First-principles data

With r²SCAN, we obtain for cubic MnHf (space group Pm-3m) a G of 18 GPa and an elastic modulus (E) of 50 GPa. Calculations on tetragonal NbBO₄ (space group I4₁/a) with r²SCAN yield a net magnetization of 0.00 μB/atom. With r²SCAN, we obtain for KMg2SbP (space group P4/nmm) a photon-energy span of the optically clear window above the lowest-lying plasmon mode of 0.00 eV, a photon-energy span of the hyperbolic band of 1.63 eV, a metric chroma (C*) of 28, a lightness in CIE L*a*b* colour space of 49, an a* of 27 and a yellowness (b*) of -7. With HSE, we obtain for orthorhombic In₃MgGeP₅ (space group C222₁) a net magnetization of 0.00 μB/atom. As measured, ZnCl2 (phase not stated) has a formation enthalpy of -415.28 kJ/mol (298.15 K). Calculations on orthorhombic zinc chloride (ZnCl₂) (space group Ibam) with r²SCAN+rVV10 yield a formation enthalpy of -1.38 eV atom⁻¹. With r²SCAN, we obtain for orthorhombic Zn₂NCl (space group Pna2₁) (remark: without LO-TO splitting) an ω_max(Γ) of 726 1/cm. With r²SCAN+rVV10, we obtain for ScTiN2 (space group R-3m) a plasma energy (minimum over polarisation directions) of 5.66 eV, an intermediate-to-maximum principal plasma frequency ratio of 1, a solar absorptance of a flat surface of 45 %, a daylight transmittance at a film thickness of 10 nm of 70 %, a −ε′/ε″ (633 nm) of 0.15 and a reflectance (633 nm) of 26 %. Calculations on rhombohedral InAsSe₃ (space group R3m) with r²SCAN+rVV10 yield a formation enthalpy of -0.38 eV atom⁻¹.